{"compound": "amorphous SiO2 with 4.1 OH per nm²", "system": "trichloro(cyclopentadienyl)hafnium adsorbed on a full inhibitor layer of (dimethylamino)trimethylsilane (bound by SiMe3(NMe2) + H* → SiC3H9* + C2H7N; 2.8 per nm²), 1.45 nm² cell", "method": "optB88-vdW//r²SCAN+rVV10", "remark": "not checked against measurements; one patch of a glass that a learned potential made; the slab has a lower form", "molecular adsorption energy, E(surface + molecule) − E(surface) − E(molecule) [eV]": -0.76}